formula  functional  remark  transition-state energy relative to the adsorbed reactant [eV]  apparent activation energy relative to the gas-phase reactant [eV]
SiCl4* → SiCl3* + Cl* on Mo(321)  r2SCAN+rVV10//rev-vdW-DF2  the same calculation in rev-vdW-DF2 missed its lab check; further bonds break past the saddle  0.10  -0.79
N(CH3)3* → CH3N(CH2)CH3* + H* on Ru(0001)  rev-vdW-DF2  this method missed its lab check  0.64  -0.67